First-principles data

## tetragonal Cs2CaH4 (I4/mmm)
r2SCAN meta-GGA results
bulk-to-shear modulus ratio: 1.56
v_l: 3.12 km s⁻¹
sound velocity v_T (shear mode): 1.83 km s⁻¹
average elastic wave velocity v_m: 2.03 km s⁻¹
θ_Debye: 212 K
minimum lattice contribution to the thermal conductivity: 0.46 W m-1 K-1

## Hf2WCr3 (R-3m)
r2SCAN meta-GGA results
absolute value of eQV_zz/h at the chromium nucleus: 8.15 MHz
maximum chromium nuclear quadrupole resonance (NQR) frequency: 4.08 MHz

## monoclinic Al4Pu4O11 (Pm)
r2SCAN meta-GGA results
valence-band effective DOS at 300 K: 6.3e+19 cm^-3
energy offset ΔE to the next same-spin valence band: 0.58 eV
splitting between the highest spin-up and highest spin-down valence states: 0.03 eV

## monoclinic K2CoPd2O6 (C2/m)
r²SCAN+U results
site-projected magnetic moment of Co: 2.61 μB

## monoclinic AuZn (P2/m)
r2SCAN meta-GGA results
E_form: -0.2 eV per atom
experimental value: AuZn (Pm-3m): formation enthalpy -46.1 kJ/mol (298 K)

## cubic K2Mg2Be3F12 (P2_13)
r2SCAN meta-GGA results
3p orbital population per K atom (occupied states): 6.0
barycentre of the filled part of the K 3p band referenced to the valence band edge E_v: -9.57 eV
2p orbital population per F atom (occupied states): 5.7
barycentre of the filled part of the F 2p band referenced to the valence band edge E_v: -1.48 eV

## monoclinic KCuTiTeSeS (P2_1/m)
r2SCAN meta-GGA results
3p orbital population per K atom (occupied states): 6.0
barycentre of the filled part of the K 3p band referenced to the valence band edge E_v: -14.79 eV
3d orbital population per Cu atom (occupied states): 9.7
barycentre of the filled part of the Cu 3d band referenced to the valence band edge E_v: -2.70 eV
3d orbital population per Ti atom (occupied states): 2.7
barycentre of the filled part of the Ti 3d band referenced to the valence band edge E_v: -3.07 eV

## monoclinic K4Au8Ga (C2/m)
r2SCAN meta-GGA results
cell volume per atom: 25 Å^3/atom

## tetragonal HfGa2 (I4_1/amd)
r2SCAN meta-GGA results
interband contribution to ε_2 at 3 eV: 20
interband contribution to ε_2 at 5 eV: 11

## triclinic NaTiSi2O6 (P-1)
r²SCAN+U shifted to the HSE06 gap results
refractive index at 589 nm for light polarized almost perpendicular to the bc plane: 1.72
index of refraction at 589 nm almost perpendicular to the ab-plane: 1.73
principal refractive index at 589 nm (3° from b): 1.76

## Ni3Ga (I4/mmm)
r2SCAN meta-GGA results
first-neighbor distance r(Ni–Ga): 2.48 Å
distance between nearest nickel atoms: 2.48 Å

## HSeF (P1)
HSE06 hybrid DFT results
computed energy gap: 0.0 eV

## triclinic V2Si2O7 (P-1)
r²SCAN+U results
11 component of the elastic stiffness tensor in Voigt notation: 282 GPa
12 component of the elastic stiffness tensor in Voigt notation: 152 GPa
13 component of the elastic stiffness tensor in Voigt notation: 120 GPa
22 component of the elastic stiffness tensor in Voigt notation: 309 GPa
23 component of the elastic stiffness tensor in Voigt notation: 120 GPa
33 component of the elastic stiffness tensor in Voigt notation: 244 GPa

## monoclinic AuNb(PO4)2 (C2/m)
HSE06 hybrid DFT results
computed energy gap: 2.5 eV

## NiPt9Ga2 (P4/mmm)
r²SCAN + spin-orbit coupling results
orbital magnetic moment of nickel with spins along the b axis: 0.042 μB
orbital moment μ_L of Ni for spins parallel to the c axis: 0.041 μB

## rhombohedral Ni2ScAsO6 (R3)
r²SCAN+U results
rate of change of the band gap with pressure: 12.1 meV/GPa
computed band gap volume deformation potential: -2.45 eV
computed dE_g^dir/d ln V: -2.62 eV
log-log slope of magnetic moment versus volume: 0.07
K: 204 GPa